Simulation summary

Task: estimate the LDA on r²SCAN+rVV10 geometries result for the 180° domain wall on (10-10) in wurtzite LiI (the zigzag inversion boundary IDB*, at -3% biaxial strain across the polar axis) (remark: not checked against measurements).
Answer: domain wall energy 38.1 mJ/m² and Peierls energy barrier for one-step translation of the whole domain wall 96.7 mJ/m²

Task: estimate the HSE06 on r²SCAN+rVV10 geometries result for wurtzite BeO, 180° domain wall, (101̄0) wall plane (zigzag 180° wall with IDB* atomic structure, +4% biaxial strain ⊥ Ps) (remark: not checked against measurements).
Answer: domain wall energy 174.4 mJ/m² and Peierls energy barrier for one-step translation of the whole domain wall 424.4 mJ/m²

Q: What does HSE06 on r²SCAN+rVV10 geometries give for wurtzite Al₀.₅₈₃Sc₀.₄₁₇N, 180° domain wall, (101̄0) wall plane (zigzag inversion domain boundary (IDB*), single random configuration of 216 sites) (remark: not checked against measurements)?
A: The domain wall energy is 157 mJ/m² and the mean DW migration barrier, planar wall, per step is 231 mJ/m².

Task: estimate the LDA on r²SCAN+rVV10 geometries result for wurtzite Al₀.₆₂₅Sc₀.₃₇₅N, 180° domain wall, (112̄0) wall plane (armchair domain wall, single random-alloy snapshot (240 sites)) (remark: not checked against measurements).
Answer: domain wall energy 190 mJ/m² and mean DW migration barrier, planar wall, per step 138 mJ/m²

Q: What does LDA on r²SCAN+rVV10 geometries give for the (010) 180° DW in polar Pca21-phase Hf₀.₃₇₅Zr₀.₆₂₅O₂ (Pbca-type wall with reversal of the tetragonal pattern, polar layer facing polar layer, one random supercell of 168 sites) (remark: not checked against measurements)?
A: The domain wall energy is -30 mJ/m² and the mean barrier for the wall to move one step, held flat (with oxygen crossing the cation plane) is 243 mJ/m².

Q: What does LDA on r²SCAN+rVV10 geometries give for wurtzite ZnO, 180° domain wall, (101̄0) wall plane (zigzag 180° wall with IDB* atomic structure, -3% biaxial strain ⊥ Ps) (remark: not checked against measurements)?
A: The domain wall energy is 228.5 mJ/m² and the Peierls energy barrier for one-step translation of the whole domain wall is 387.8 mJ/m².

Task: estimate the HSE06 on r²SCAN+rVV10 geometries result for the (010) 180° DW in polar Pca21-phase Hf₀.₅Zr₀.₅O₂ (with the tetragonal pattern reversed and the polar layers in register, which is locally Pbca, cations ordered in planes that alternate along c) (remark: not checked against measurements).
Answer: domain wall energy -9.4 mJ/m² and rigid-wall hopping barrier for one step, O staying in its cation tetrahedron 510.4 mJ/m²

Q: What does PBEsol give for the (100) 180° DW in polar Pca21-phase HfO₂ (with the tetragonal pattern reversed and the polar layers in register) (remark: not checked against measurements)?
A: The domain wall energy is 262.4 mJ/m², the activation energy for concerted one-step motion of the full wall with oxygen crossing the cation plane is 32.7 mJ/m² and the polarization jump across the wall, with O passing through the cation plane is 135.6 μC/cm².

Task: estimate the LDA on r²SCAN+rVV10 geometries result for the (010) 180° DW in polar Pca21-phase Hf₀.₁₂₅Zr₀.₈₇₅O₂ (Pbca-type wall with reversal of the tetragonal pattern, polar layer facing polar layer, one random supercell of 168 sites) (remark: not checked against measurements).
Answer: domain wall energy -25 mJ/m² and mean barrier for the wall to move one step, held flat (with oxygen staying in its cation tetrahedron) 499 mJ/m²

Q: What does LDA on r²SCAN+rVV10 geometries give for the 180° domain wall on (110) in tetragonal PbTiO3 (with a and b clamped to SrTiO3) (remark: not checked against measurements)?
A: The domain wall energy is 166.9 mJ/m².

Task: estimate the HSE06 on r²SCAN+rVV10 geometries result for a 90° ferroelectric domain wall lying in the (101) plane of Pca2_1 ZrO₂ in the head-to-tail configuration (a twin that exchanges a and c, by the operation (c,b,a)) (remark: not checked against measurements).
Answer: domain wall energy 389.5 mJ/m² and rigid-wall hopping barrier for one step, O staying in its cation tetrahedron 118.1 mJ/m²

Task: estimate the PBEsol on r²SCAN+rVV10 geometries result for wurtzite Al₀.₅₀₀Ga₀.₅₀₀N, 180° domain wall, (112̄0) wall plane (armchair domain wall, single random-alloy snapshot (240 sites)) (remark: not checked against measurements).
Answer: domain wall energy 337 mJ/m² and mean DW migration barrier, planar wall, per step 305 mJ/m²

Q: What does HSE06 on r²SCAN+rVV10 geometries give for the 180° domain wall on (10-10) in wurtzite Al0.833Sc0.083B0.083N (the zigzag inversion boundary IDB*, one random arrangement of 216 sites) (remark: not checked against measurements; the walls aren't all flat)?
A: The domain wall energy is 242 mJ/m² and the mean DW migration barrier, planar wall, per step is 503 mJ/m².

Q: What does LDA on r²SCAN+rVV10 geometries give for the (010) 180° DW in polar Pca21-phase Hf₀.₉₂₉Ce₀.₀₇₁O₂ (Pbca-type wall with reversal of the tetragonal pattern, polar layer facing polar layer, one random supercell of 168 sites) (remark: not checked against measurements)?
A: The domain wall energy is -43 mJ/m² and the mean barrier for the wall to move one step, held flat (with oxygen crossing the cation plane) is 280 mJ/m².

Q: What does r2SCAN give for wurtzite AlN, 180° domain wall, (213̄0) wall plane (IDB* model, kink interval 2½ cells, step mechanism: kink motion, biaxial strain (in the plane perpendicular to the polarization axis): +5%) (remark: not checked against measurements)?
A: The domain wall energy is 213.9 mJ/m², the Peierls energy barrier for one-step translation of the whole domain wall is 114.8 mJ/m² and the polarization change across the domain wall is 223.0 μC/cm².

Task: estimate the HSE06 on r²SCAN+rVV10 geometries result for wurtzite Al₀.₈₇₀Sc₀.₁₃₀N, 180° domain wall, (213̄0) wall plane (IDB* wall with one kink per 2.5 unit cells, moving by kink propagation, one random alloy configuration with 216 sites) (remark: not checked against measurements).
Answer: domain wall energy 239 mJ/m²

Task: estimate the PBEsol on r²SCAN+rVV10 geometries result for the 180° domain wall on (10-10) in wurtzite Ga0.870Sc0.130N (the zigzag inversion boundary IDB*, one random arrangement of 216 sites) (remark: not checked against measurements).
Answer: domain wall energy 253 mJ/m² and mean DW migration barrier, planar wall, per step 472 mJ/m²

Task: estimate the r2SCAN result for wurtzite ZnS, 180° domain wall, (314̄0) wall plane (IDB* model, kink interval 3½ cells, step mechanism: kink motion, biaxial strain (in the plane perpendicular to the polarization axis): -4%) (remark: not checked against measurements).
Answer: domain wall energy 233 mJ/m², Peierls energy barrier for one-step translation of the whole domain wall 86.8 mJ/m² and polarization change across the domain wall 142.8 μC/cm²

Q: What does HSE06 on r²SCAN+rVV10 geometries give for the 180° domain wall on (11-20) in wurtzite Zn0.917Cd0.083O (the armchair inversion boundary, one random arrangement of 240 sites) (remark: not checked against measurements)?
A: The domain wall energy is 156 mJ/m² and the mean DW migration barrier, planar wall, per step is 129 mJ/m².

Q: What does LDA on r²SCAN+rVV10 geometries give for the 180° domain wall on (100) in polar orthorhombic (Pca21) Hf0.75Zr0.25O2 (with the tetragonal pattern kept and the polar layers shifted by half a cell, cations ordered with one Zr in each 12-atom cell) (remark: not checked against measurements)?
A: The domain wall energy is 496 mJ/m² and the rigid-wall hopping barrier for one step, O staying in its cation tetrahedron is 17.7 mJ/m².

Q: What does PBEsol on r²SCAN+rVV10 geometries give for wurtzite Al₀.₉₅₈B₀.₀₄₂N, 180° domain wall, (112̄0) wall plane (armchair domain wall, single random-alloy snapshot (240 sites)) (remark: not checked against measurements)?
A: The domain wall energy is 304 mJ/m² and the mean DW migration barrier, planar wall, per step is 259 mJ/m².

Q: What does r2SCAN give for the (101̄0) 180° domain wall in R3c LiNbO₃ (the X wall) (remark: not checked against measurements)?
A: The domain wall energy is 197.7 mJ/m², the Peierls energy barrier for one-step translation of the whole domain wall is 21.8 mJ/m² and the polarization change across the domain wall is 166.5 μC/cm².

Task: estimate the LDA on r²SCAN+rVV10 geometries result for the (100) 180° DW in polar Pca21-phase Zr₀.₇₅Hf₀.₂₅O₂ (with the tetragonal pattern kept and the polar layers in register, cations ordered with one Hf in each 12-atom cell) (remark: not checked against measurements; the cell's two walls differ).
Answer: domain wall energy 225.7 mJ/m² and rigid-wall hopping barrier for one step, O staying in its cation tetrahedron 100.8 mJ/m²

Q: What does HSE06 on r²SCAN+rVV10 geometries give for wurtzite MgTe, 180° domain wall, (101̄0) wall plane (zigzag 180° wall with IDB* atomic structure, -3% biaxial strain ⊥ Ps) (remark: not checked against measurements)?
A: The domain wall energy is 80.4 mJ/m² and the Peierls energy barrier for one-step translation of the whole domain wall is 198.6 mJ/m².